We ran r²SCAN on tetragonal GaNi3Mn4 (#123) and found that its largest atomic magnetic moment is 3.74 μB, its μ_0M_s is 2.00 T, its absolute value of the spin polarization at EF is 46 % and its energetic preference for ferromagnetism over the lowest-lying alternative ordering is 66 meV per magnetic atom.

We ran r²SCAN on trigonal Ir3Ga2ScFe6O18 (#162) and found that its largest atomic magnetic moment is 3.63 μB, its μ_0M_s is 0.00 T and its energetic preference for ferromagnetism over the lowest-lying alternative ordering is -292 meV per magnetic atom.

We ran r2SCAN+rVV10 on CrZn3P4 (P21/c) and found that its largest atomic magnetic moment is 2.58 μB, its μ_0M_s is 0.00 T, its absolute value of the spin polarization at EF is 0.00 % and its energetic preference for ferromagnetism over the lowest-lying alternative ordering is -156 meV per magnetic atom.

When cubic Mo4LaSb12 (#204) is calculated with r²SCAN, the largest atomic magnetic moment is 1.73 μB, the μ_0M_s is 0.23 T, the absolute value of the spin polarization at EF is 91 % and the energetic preference for ferromagnetism over the lowest-lying alternative ordering is 27 meV per magnetic atom.

We ran r²SCAN on tetragonal MnCrTiC (#123) and found that its largest atomic magnetic moment is 2.86 μB, its μ_0M_s is 0.42 T and its absolute value of the spin polarization at EF is 29 %.

When hexagonal Nb3TiTe6 (#182) is calculated with r²SCAN, the largest atomic magnetic moment is 1.10 μB, the μ_0M_s is 0.05 T, the absolute value of the spin polarization at EF is 68 % and the energetic preference for ferromagnetism over the lowest-lying alternative ordering is 15 meV per magnetic atom.

We ran r²SCAN on tetragonal V4La3O12 (#139) and found that its largest atomic magnetic moment is 0.89 μB, its μ_0M_s is 0.00 T, its absolute value of the spin polarization at EF is 0.00 % and its energetic preference for ferromagnetism over the lowest-lying alternative ordering is -39 meV per magnetic atom.

When monoclinic VIr2O7 (#14) is calculated with r2SCAN+rVV10 (remark: the magnetic order is undecided), the largest atomic magnetic moment is 0.56 μB, the μ_0M_s is 0.00 T, the absolute value of the spin polarization at EF is 0.00 % and the energetic preference for ferromagnetism over the lowest-lying alternative ordering is -3 meV per magnetic atom.